First-principles data

formula & symmetry & case & theory & calculated band gap [eV] & experiment \\
\hline
(110)-oriented Au$_2$AgAl surface & P4/mmm, No. 123 & 6.6 Å slab & HSE06 hybrid DFT & 0.00 & - \\
(110)-oriented rutile lead dioxide surface & - & 7.1 Å slab & HSEsol & 1.32 & bulk PbO2 (β, P42/mnm): optical gap 1.7 eV \\
ZrPdSn & P6$_3$/mmc, No. 194 & - & HSE06 hybrid DFT & 0.00 & - \\
(11-20)-oriented MgHfAs$_2$ surface & R-3m, No. 166 & 5.7 Å slab & HISS+SOC & 0.00 & - \\
(0001)-oriented Fr$_2$RbSb surface & P6$_3$/mmc, No. 194 & 18.0 Å slab & HSE06 hybrid DFT & 0.41 & - \\
(100)-oriented TiIr$_5$ surface & Cmmm, No. 65 & 7.6 Å slab & r2SCAN meta-GGA & 0.00 & - \\
UAuSn & P63/mmc & (11-20) surface, 5.0 Å film & DFT (PBEsol) & 0.00 & bulk UAuSn (CaIn2 type, P63/mmc): band gap 0 eV (metallic, no gap) \\
RaCaScSbO6 & F-43m & - & r2SCAN meta-GGA & 4.27 & - \\
TaFe & Pm-3m, No. 221 & - & HISS & 0.00 & - \\
(100)-oriented Cd$_4$HgSe$_5$ surface & I-4m2, No. 119 & 4.3 Å slab & HSEsol & 2.46 & - \\
(0001)-oriented Mg$_3$YCu$_3$ surface & P6$_3$/m, No. 176 & 8.7 Å slab & SOGGA & 0.00 & - \\
(100)-oriented CuIrS$_2$ surface & P2/m, No. 10 & 11.8 Å slab & MVS & 1.10 & - \\
(100)-oriented Hf$_2$Au$_2$In surface & P4$_2$/mnm, No. 136 & 11.2 Å slab & DFT (PBEsol) & 0.00 & - \\
AgNCO & P2$_1$/m, No. 11 & nanosheet, layer number N = 1 & HISS & 4.42 & - \\
CdZnS$_2$ & - & (110) thin film, film thickness ca. 10 Å, Miller–Bravais indices {21-30} in the hexagonal parent, O substitution at the outermost S positions & HSE06 hybrid DFT & 3.05 & - \\
(010)-oriented Mg$_2$PtPd$_3$ surface & Cmmm, No. 65 & 18.2 Å slab & r2SCAN+SOC & 0.00 & - \\